1. 3C-SiC [F-43m]: GFN1-xTB (tight binding) ΔE relative to R3m -15.08 meV per atom